| formula | system | method | remark | oxygen-17 quadrupolar coupling C_Q [MHz] |
|---|---|---|---|---|
| amorphous InGaZnO4 cooled from the melt at 270 K/ps | O atom (bonded to 1 In and 3 Zn; 2.71 Å from the defect) at an O vacancy holding one H (charge -1; as H on metal; the missing O was bonded to 1 In, 1 Ga and 2 Zn; nearest metals Zn at 1.8 Å, In at 2.0 Å, Ga at 2.2 Å, Zn at 2.3 Å and In at 3.4 Å) | HSE06 on r2SCAN geometries | such values missed their lab check; a learned potential made the glass; it may ionize in a larger cell; metals trap two of the electrons, and in HSE06 such forms are almost never as stable as charge +1; includes a lasting rearrangement of the glass | 1.88 |